RPBE-D3(0) on r2SCAN+rVV10 geometries run on one H2O molecule on free-standing pristine monolayer InSe (remark: r2SCAN+rVV10 missed its lab check on the few such cases measured; bonds of the sheet break open; an electronic state is unsure; partly strain, at r2SCAN+rVV10's lattice constant) finished: maximum energy along the penetration path relative to the in-pore well = 0.84 eV